Computed values

Crystal	Symmetry	Method	Calculated minimum direct energy gap [eV]
SiSe	Cmc21	HSE06	1.185